Task: estimate the HSE06+D3 result for Cu2SeCl (I-42d, #122).
Answer: computed energy band gap 0.00 eV

Q: What does derived from HSE06, and from the study of self-trapping (r²SCAN, with the carrier's self-interaction removed), with any spin-orbit correction give for delafossite YCuO2 (R-3m, #166)?
A: The computed bandgap with any SOC correction, minus the depth of the hole polaron level is 3.31 eV.